Simulation summary

At the DFT (PBEsol) level, the (001) face of NaCl-type PuSb (6.1 Å film) shows a surface energy of 0.72 J m-2.